{"formula": "HfTe2", "case": "Sb on the Te site in a sheet, 1/24 substitution", "xc": "PBE", "lattice parameter a [angstrom]": 3.975, "height difference Δz between the highest and lowest atoms [angstrom]": 3.615, "⟨d⟩ from the doped site to its 3 NNs [angstrom]": 2.870, "areal strain based on area per atom [%]": -0.396}
{"formula": "Sb4Se3Te3", "sg": "P-1", "case": "I substituting for Te (3-fold site), 1 in 9", "xc": "PBEsol", "lattice parameter a [angstrom]": 4.169, "unit-cell parameter b [angstrom]": 7.262, "c [angstrom]": 10.04, "⟨d⟩ from the doped site to its 3 NNs [angstrom]": 3.170, "relative change in volume per atom [%]": 2.172}